Calculations on Ca<sub>2</sub>Rh<sub>2</sub>O<sub>7</sub> (space group Fd-3m, No. 227) with r²SCAN yield a Re ε<sub>r</sub> at 633 nm wavelength of 1.3 and an imaginary part of the dielectric function at 633 nm of 2.7. With r²SCAN, we obtain for La<sub>3</sub>Co<sub>2</sub>B<sub>2</sub>N<sub>3</sub> (space group I4/mmm, No. 139) (remark: metallic, and in good metals electrons carry most of the heat) a ratio of bulk to shear moduli (K/G) of 2.17, a longitudinal speed of sound of 6.04 km s⁻¹, a shear-wave speed c<sub>s</sub> of 3.23 km s⁻¹, a v<sub>m</sub> of 3.60 km s⁻¹, a characteristic Debye temperature Θ of 446 K and a minimum lattice thermal conductivity of 1.2 W/m-K. With r²SCAN, we obtain for Rb<sub>2</sub>SrRu<sub>2</sub>O<sub>7</sub> (space group I4/mmm, No. 139) a formation enthalpy of -1.71 eV/atom. Calculations on C<sub>12</sub>H<sub>6</sub>O<sub>2</sub>Br<sub>4</sub> (space group C2, No. 5) with r2SCAN+rVV10 shifted to the HSE06 gap yield a refractive index at 589 nm for light polarized along b of 1.71, a RI at 589 nm (close to the ab-plane normal) of 2.05 and a refractive index at 589 nm in a direction 6° from the a axis of 2.12. Calculations on TiTaB2 (space group Amm2) with r²SCAN yield an unscreened free-electron (Drude) plasma energy of 4.99 eV, a minimum unscreened plasma energy over polarizations of 3.81 eV, a lowest plasmon energy ħω_pl of 22.02 eV, a percentage of solar radiation absorbed by an opaque slab of 47 %, a daylight transmittance of a 10 nm film of 24 % and a width of the hyperbolic region of 0.00 eV. Calculations on ZrTi<sub>5</sub>Fe<sub>6</sub> (space group Cmmm, No. 65) with r²SCAN yield a resistivity–mean free path product along the worst axis of 28.2 ×10⁻¹⁶ Ω m². With r²SCAN, we obtain for Sr<sub>3</sub>PtAu<sub>2</sub> (space group Cmmm, No. 65) an imaginary part of the dielectric constant due to interband transitions at 0.5 eV of 13, an imaginary part of the dielectric constant due to interband transitions at 0.75 eV of 5.2, an imaginary part of the dielectric constant due to interband transitions at 1 eV of 3.8, an imaginary part of the dielectric constant due to interband transitions at 1.25 eV of 3.2, an imaginary part of the dielectric constant due to interband transitions at 1.5 eV of 3.4 and an imaginary part of the dielectric constant due to interband transitions at 2 eV of 12. With r2SCAN+rVV10, we obtain for Y<sub>6</sub>TeSe<sub>5</sub> (space group C2/m, No. 12) a width of the hyperbolic region of 0.00 eV and an average interband ε₂ between 800 and 2500 nm of 22. With r²SCAN, we obtain for TlAg<sub>2</sub>CaF<sub>8</sub> (space group P2/m, No. 10) a T<sub>C</sub> of 35 K, a mean-field ordering temperature of 96 K, a θ<sub>CW</sub> of 96 K and a spin-wave bandwidth of 198 meV. With r2SCAN+rVV10, we obtain for KLi<sub>2</sub>PSe<sub>4</sub> (space group I-42m, No. 121) a pressure coefficient of the band gap dE_g/dP of -92.2 meV/GPa, a calculated ∂E<sub>g</sub>/∂(ln V) of 2.52 eV, a calculated volume deformation potential of the minimum direct band gap of 2.52 eV and a bulk modulus of 27.3 GPa. With r²SCAN, we obtain for LiPb<sub>2</sub>B<sub>5</sub>O<sub>10</sub> (space group P2<sub>1</sub>/m, No. 11) a lead 6s occupation number per atom of 1.9, a centre of gravity of the occupied Pb 6s states with respect to the top of the valence band of -5.38 eV, a lead 6p occupation number per atom of 0.8, a centre of gravity of the occupied Pb 6p states with respect to the top of the valence band of -2.89 eV, a boron 2p occupation number per atom of 1.1 and a centre of gravity of the occupied B 2p states with respect to the top of the valence band of -5.46 eV. Calculations on BaMgZn (space group P2<sub>1</sub>/c, No. 14) with r²SCAN yield a width of the hyperbolic region of 0.00 eV and an average interband ε₂ between 800 and 2500 nm of 43. Calculations on TiNiB<sub>4</sub> (space group P6/mmm, No. 191) with r²SCAN yield a formation enthalpy of -0.53 eV/atom. With r²SCAN, we obtain for hcp zirconium an unscreened free-electron (Drude) plasma energy of 4.08 eV, a minimum unscreened plasma energy over polarizations of 3.96 eV, a lowest plasmon energy ħω_pl of 9.57 eV, a −Re(ε)/Im(ε) at a wavelength of 633 nm of 0.15, a percentage of solar radiation absorbed by an opaque slab of 37 % and a daylight transmittance of a 10 nm film of 15 %. Calculations on HoTiGe (space group P4/nmm, No. 129) with r²SCAN yield a plasma frequency of 2.83 eV, an RMS Fermi velocity of 4.12 ×10⁵ m/s, a ρλ of 26.2 ×10⁻¹⁶ Ω m², a lowest Drude plasma frequency of 1.67 eV, a Drude plasma energy (maximum over directions) of 3.26 eV and a figure of merit ρλ along the optimal transport axis of 20.0 ×10⁻¹⁶ Ω m². With r2SCAN+rVV10, we obtain for AgSb<sub>2</sub>TeS<sub>3</sub> (space group R-3m, No. 166) (remark: metallic, and in good metals electrons carry most of the heat) a ratio of bulk to shear moduli (K/G) of 4.42, a longitudinal speed of sound of 3.75 km s⁻¹, a shear-wave speed c<sub>s</sub> of 1.56 km s⁻¹, a v<sub>m</sub> of 1.77 km s⁻¹, a characteristic Debye temperature Θ of 178 K and a minimum lattice thermal conductivity of 0.44 W/m-K.